Task: estimate the HSE06-D3(BJ) on r2SCAN+rVV10 geometries result for one N$_{2}$ molecule on free-standing monolayer 1H-MoS$_{2}$ with two S vacancies, one in each face at the closest possible separation (chemisorbed) (remark: one such state, which may not be the lowest).
Answer: computed gap between the filled and empty levels at Γ (in a periodic sheet of 79 atoms) 1.97 eV

Task: estimate the r2SCAN+rVV10 result for one N atom on free-standing h-BN monolayer with a V$_{2}$ divacancy (at the transition state for passing through) (remark: bonds of the sheet break open; the top is no saddle, but the path's highest minimum; changing places with one of the sheet's atoms may be far easier).
Answer: computed gap between the filled and empty levels at Γ (in a periodic sheet of 70 atoms) 1.25 eV

Task: estimate the HSE06-D3(BJ) on r2SCAN+rVV10 geometries result for one S atom on free-standing monolayer h-BN with a Stone-Wales defect (the relaxed defect's two sides differ, and one is called the upper, where it lands from above) (remark: bonds of the sheet break open; the atom heals the defect).
Answer: computed gap between the filled and empty levels at Γ (in a periodic sheet of 72 atoms) 4.27 eV